Calculated properties

Calculations on Ni2Co (C2/m) with r²SCAN yield a shear modulus of 95.8 GPa, a Young's modulus of 251 GPa, a Poisson ratio of 0.31, a density of 9.24 g/cm³, a hydrostatic bulk modulus of 222 GPa and a universal anisotropy index of 1.8.